DFT results

Calculations on YAuZnIn (F-43m) with r2SCAN yield a real part of the relative permittivity at 633 nm of -15 and an imaginary part of the dielectric function at 633 nm of 19.

Calculations on Mg2CrPt9 (P4/mmm) with r2SCAN yield a plasma energy ħω_p of 3.71 eV, a root mean square (RMS) electron velocity on the Fermi surface of 2.91 ×10⁵ m/s, a product of electrical resistivity ρ and carrier mean free path λ of 11.5 ×10⁻¹⁶ Ω m², a lowest plasma frequency ω_p of 3.29 eV, a maximum plasma energy ħω_p of 3.90 eV and a resistivity–mean free path product along the best axis of 10.5 ×10⁻¹⁶ Ω m².

With r2SCAN+rVV10, we obtain for monoclinic P₂S₇ (No. 14) a number of 3p electrons per phosphorus atom in filled states of 2.8, a number of 3p electrons per sulfur atom in filled states of 4.3 and a mean energy of the filled sulfur 3p states measured from the valence band edge of -2.77 eV.

With r2SCAN, we obtain for tetragonal Sr₂AgGa₃Ge₄ (No. 115) a colour parameter L* of 78, a redness (a*) of 0.00, a b* of -3 and a C* value in CIELAB color space of 3.

With r2SCAN, we obtain for CsSn4O8 (I4/m) a ⟨V_Bader⟩(Cs) of 30.9 Å3, a ⟨V_Bader⟩(Sn) of 11.2 Å3 and a ⟨V_Bader⟩(O) of 14.5 Å3.

Calculations on orthorhombic SrAgGa₂Sn (No. 44) with r2SCAN yield a mean ε2 over 800–2500 nm (interband only, no Drude term) of 27.

With r2SCAN, we obtain for half-Heusler HfIrSb (F-43m) a formation energy per atom of -1.0 eV atom⁻¹.

With r2SCAN, we obtain for monoclinic Sc₂Se₃ (No. 15) a VB1–VB2 splitting of 0.03 eV.

With r2SCAN, we obtain for MgReF6 (R-3) a Curie point temperature of 1.7 K, a mean-field estimate of the ordering temperature of 2.1 K, a Weiss constant θ of 2.1 K, a spin wave (SW) bandwidth W_SW of 0.50 meV, a spin-wave stiffness constant D of 1.7 meV Å² and a micromagnetic exchange stiffness of 0.02 pJ/m.

With r2SCAN, we obtain for TaFe4In (F-43m) a Fermi-level density of states of 0.38 per eV per atom.

Calculations on tetragonal Zr₄IrPd (No. 124) with r2SCAN yield a zirconium 4d density of states at the Fermi energy per eV per zirconium atom of 1.19, an iridium 5d density of states at the Fermi energy per eV per iridium atom of 0.32 and a palladium 4d density of states at the Fermi energy per eV per palladium atom of 0.13.

Calculations on hexagonal ordered Hf₀.₅Zr₀.₅Ni₃ (No. 194) with r2SCAN yield a mean ε2 over 800–2500 nm (interband only, no Drude term) of 23.

With HSE06, we obtain for rhombohedral KVSe₂ (No. 166) a computed direct band gap of 1.74 eV.

With r2SCAN, we obtain for NdRe₂ Laves phase a mean ε2 over 800–2500 nm (interband only, no Drude term) of 70.

Calculations on triclinic C₁₃H₁₄BN₃O (No. 1) with r2SCAN+rVV10 yield a ⟨V_Bader⟩(C) of 10.5 Å3, a ⟨V_Bader⟩(H) of 6.4 Å3, a ⟨V_Bader⟩(B) of 1.6 Å3, a ⟨V_Bader⟩(O) of 15.3 Å3 and a ⟨V_Bader⟩(N) of 19.0 Å3.

With r2SCAN+rVV10, we obtain for monoclinic Cu₂ZnSnTe₃Se (No. 8) a colour parameter L* of 62, a redness (a*) of -3, a b* of -2 and a C* value in CIELAB color space of 4.